Calculated properties

When Hf3MoFe8 (R3m) is calculated with r2SCAN meta-GGA, the sizes of spin moments (with spin-orbit coupling, Mo) is 0.43 μB and the net spin moment (with spin-orbit coupling) is 16.85 μB per formula unit.
When TaNbVRh (P4mm) is calculated with r2SCAN meta-GGA, the permittivity at 633 nm (ε1) is -5.3 and the permittivity at 633 nm (ε2) is 31.
We ran r2SCAN+U on Co6OF11 (Cm) and found that its magnetisation is 0.056 T.
We ran r2SCAN meta-GGA on K6Cd2O5 (Cm) and found that its electron mass (along [10−1]) is 0.47 m_e, its electron mass (along b) is 0.50 m_e and its electron mass (along [101]) is 0.63 m_e.
When La4InSnO (Cmcm) is calculated with r2SCAN meta-GGA, the resistivity times mean free path along worst axis is 38.2 ×10⁻¹⁶ Ω m² and the spin polarisation of current is -1 %.
We ran r2SCAN meta-GGA on La2NiPdZn4 (Amm2) and found that its bulk modulus is 76 GPa.
We ran r2SCAN meta-GGA on Ti4SiPN2 (P-6m2) and found that its energy of formation is -1.42 eV per atom.
When La2Fe5B4 (Fmmm) is calculated with r2SCAN meta-GGA, the electrons per atom (filled shells, La 5d) is 2.2, the band centre from the Fermi level (filled shells, La 5d) is -2.96 eV, the electrons per atom (filled shells, La 4f) is 0.2, the band centre from the Fermi level (filled shells, La 4f) is -1.94 eV, the electrons per atom (filled shells, Fe 3d) is 6.7 and the band centre from the Fermi level (filled shells, Fe 3d) is -2.41 eV.